Simulation summary

| formula | system | method | remark | result |
|---|---|---|---|---|
| dissociation step *Al(CH$_3$)$_2$I → *Al(CH$_3$)I + *CH$_3$ on the (110) facet of Mo | - | rev-vdW-DF2 | this method missed its lab check; no saddle was found on the path; a reactant or product has no intact minimum; further bonds break past the saddle | E$_{max}$ of the proposed path vs. gas-phase reactant -0.85 eV |
| RhCl(PF₃)₂* → Rh(PF₃)₂* + Cl* on Rh(111) precovered with 10.2 Si/nm² | 1.57 nm² of surface per periodic cell | optB88-vdW//rev-vdW-DF2 | the same calculation in rev-vdW-DF2 missed its lab check on clean surfaces' barriers; no saddle, as the path falls straight to the products | E$_{max}$ of the proposed path vs. gas-phase reactant -3.63 eV |
| splitting of Al(CH₃)Cl₂* into co-products AlCl₂* and CH₃* on the (0001) face of ruthenium | - | rev-vdW-DF2 | this method missed its lab check; no saddle, as the path falls straight to the products | E$_{max}$ of the proposed path vs. gas-phase reactant -2.25 eV |
| formation of Al(C$_2$H$_5$)$_2$* and C$_2$H$_5$* from Al(C$_2$H$_5$)$_3$* on the Al-terminated (100) face of RuAl precoated with aluminum at 14.9 at./nm² | surface cell area 1.07 nm² | rev-vdW-DF2 | this method missed its lab check on clean surfaces' barriers; the layer is metastable; no saddle, as the path falls straight to the products; the top lies below the separated reactants or products | E$_{max}$ of the proposed path vs. gas-phase reactant -1.23 eV |
| WO$_2$Br$_2$* → WOBr$_2$* + O* on W(110) | - | rev-vdW-DF2 | this method missed its lab check; the barrier may be far too high, as the path may not begin at the reactant's lowest pose; no saddle, as the path falls straight to the products; further bonds break past the saddle | E$_{max}$ of the proposed path vs. gas-phase reactant -4.25 eV |
| the reaction Zn(C2H5)(acac)* → Zn(C2H5)* + acac* on Ni(111) | acac: acetylacetonate | RPBE//rev-vdW-DF2 | no saddle was found on the path | E$_{max}$ of the proposed path vs. gas-phase reactant 0.51 eV |
| splitting of adsorbed MoO$_2$Cl$_2$ into adsorbed MoO$_2$Cl and one Cl adatom on the Si-terminated (112) face of tetragonal MoSi$_2$ precovered with chlorine at an areal density of 8.1 atoms/nm² | surface cell area 1.24 nm² | RPBE//rev-vdW-DF2 | the layer has a lower arrangement that the search missed; the surface itself rearranges; the layer rearranges into a higher form than its reference, and a lower one may exist; may include a further rebuilding of the surface; no saddle was found on the path | E$_{max}$ of the proposed path vs. gas-phase reactant 2.21 eV; change in peak energy of the proposed reaction pathway from the clean surface, both referenced to the gas phase 3.42 eV |
| the reaction Cu(dmap)2* → Cu(dmap)* + dmap* on Al-terminated θ-CuAl2(001) precovered with 1.6 dmap per nm² | 1.83 nm² cell, dmap: 1-dimethylamino-2-propoxide | RPBE//rev-vdW-DF2 | the surface itself rearranges; the layer rearranges into a higher form than its reference, and a lower one may exist; the barrier may be far too high, as the top wasn't joined to the reactant; no saddle, as the path falls straight to the products | E$_{max}$ of the proposed path vs. gas-phase reactant 0.72 eV |
| surface reaction O$_2$_ads → 2 O_ads at the Al/Ni-terminated (110) surface of NiAl | - | RPBE//rev-vdW-DF2 | it probably has a faster way to split; no saddle, as the path falls straight to the products; a reactant or product has no intact minimum | E$_{max}$ of the proposed path vs. gas-phase reactant -0.96 eV |
| AlHF$_2$* → AlF$_2$* + H* on Ir(111) | - | RPBE//rev-vdW-DF2 | no saddle was found on the path | E$_{max}$ of the proposed path vs. gas-phase reactant -1.75 eV |
| the reaction SiI3N(C(CH3)(NCH3))(CH3)* → SiI2N(C(CH3)(NCH3))(CH3)* + I* on Sc/Si-terminated ScSi(010) (axes c < a < b) | - | rev-vdW-DF2 | this method missed its lab check; it probably has a faster way to split; no saddle, as the path falls straight to the products; a reactant or product has no intact minimum; further bonds break past the saddle | E$_{max}$ of the proposed path vs. gas-phase reactant -2.16 eV |